| Compound | Symmetry | Functional | Energy of mixing from MgZnGe2O6 and MgZnSi2O6 in the R3 structure [meV/atom] |
|---|---|---|---|
| rhombohedral MgZnSiGeO6 | #146 | DFT-PBEsol | 5.119 |